DFT results

| Crystal | Symmetry | Theory | ε(0) |
|---|---|---|---|
| ZrSi2O6 | C2/c | r2SCAN | 7.4 |
| La2Sn2O7 | Fd-3m | r2SCAN | 16.7 |
| Sr3AlP3 | Cmce | r2SCAN and r2SCAN+rVV10 | 15.4 |
| WSi2O6 | C2/c | r2SCAN+U and HSE06 | 7.7 |
| In7AlP8 | F-43m | r2SCAN and r2SCAN+rVV10 | 12.0 |
| Cu6TaNbS8 | P-4m2 | r2SCAN | 6.3 |
| PtAuTeO6 | C2/c | r2SCAN and HSE06 | 10.3 |
| O'3-NaNiO2 | C2/m | r2SCAN+U and HSE06 | 8.8 |
| CuNi2(PO4)2 | P2_1/c | r2SCAN+U and HSE06 | 6.6 |
| zirconium trisulphide | P2_1/m | r2SCAN and r2SCAN+rVV10 | 10.2 |
| MgCd7O8 (magnesium cadmium oxide) | P3m1 | r2SCAN | 10.5 |
| SrLaAgSeS2 | Cmcm | r2SCAN and r2SCAN+rVV10 | 14.8 |
| BaCaZnSe3 | Cmcm | r2SCAN and r2SCAN+rVV10 | 12.1 |
| BaMn3(P2O7)2 | P21/c | r2SCAN+U and HSE06 | 7.9 |
| Ba3LaBiS6 (barium lanthanum bismuth sulfide) | R-3c | r2SCAN and r2SCAN+rVV10 | 19.4 |
| cesium manganate(VI) | Pnma | r2SCAN+U and HSE06 | 7.3 |